Task: estimate the GGA-PBE result for Ni3Pd (P-6m2).
Answer: ρ_calc 9.580 g/cm^3, nearest-neighbor distance averaged over all atoms 2.503 Å, unit-cell parameter a 2.611 Å, c lattice constant 8.296 Å and ⟨d_NN⟩ (Pd site, 12-fold coordination) 2.637 Å